First-principles data

Crystal	Symmetry	Theory	Magnetic moment per atom [μB/atom]
Th$_3$Sb$_4$	#220	HSEsol	0.00